At the HSE level, tetrarooseveltite (AsBiO$_{4}$) shows a calculated least direct gap of 4.58 eV, a density of 7.62 g/cm³ and an energy above competing phases of 17 meV/atom. In experiments on AsBiO4 (I41/a), the density is 7.64 g/cm³ (tetrarooseveltite, scheelite type, from X-ray cell). At the HSE level, NO$_{6}$Ta$_{3}$ [Cm] shows a calculated least direct gap of 3.31 eV. According to r2SCAN+rVV10, AlO$_{3}$Y [P6$_{3}$cm] (without spin polarization) has a calculated least direct gap of 4.67 eV. At the r²SCAN level, O$_{16}$Sn$_{11}$Sr$_{4}$Tc [Pm] shows a calculated least direct gap of 0.98 eV. According to HSE, Rb2HgSnS4 [C2] has a calculated least direct gap of 2.85 eV, a calculated band gap with spin-orbit coupling of 2.85 eV, a density of 4.18 g/cm³ and an energy above competing phases of 10 meV/atom. According to HSE, Ba$_{3}$O$_{6}$Y$_{2}$ [I4/mmm] has a calculated least direct gap of 3.99 eV. According to HSE, CuAu-I ordered InGaAs2 [P-4m2] has a calculated least direct gap of 0.62 eV, a calculated band gap with spin-orbit coupling of 0.49 eV, a density of 5.42 g/cm³ and an energy above competing phases of 22 meV/atom. Experimentally, Ga0.5In0.5As (alloy, F-43m) has a band gap of 0.72 eV (polycrystal, 300 K, direct, n = 5e16 to 2.5e18 cm-3, photoconductivity) and a band gap of 0.75 eV. At the HSE level, B$_{6}$Ba$_{3}$O$_{16}$Si$_{2}$ [P$\bar{1}$] shows a calculated least direct gap of 7.54 eV. According to HSE, half-Heusler PdSnTi has a calculated least direct gap of 1.68 eV, a calculated band gap with spin-orbit coupling of 0.72 eV, a density of 7.81 g/cm³ and an energy above competing phases of -64 meV/atom. According to HSE, Ga$_{7}$Li$_{2}$ [Cm] has a calculated least direct gap of 0.89 eV and a calculated band gap with spin-orbit coupling of 0.31 eV. According to HSE, PbTi3O7 [P21/m] has a calculated least direct gap of 3.79 eV, a density of 5.77 g/cm³ and an energy above competing phases of -3 meV/atom. Experimentally, it has a density of 5790 kg/m³ (monoclinic). At the HSE level, NdPS [Pnma] (remark: 4f levels left out) shows a calculated least direct gap of 1.20 eV and a calculated band gap with spin-orbit coupling of 0.78 eV.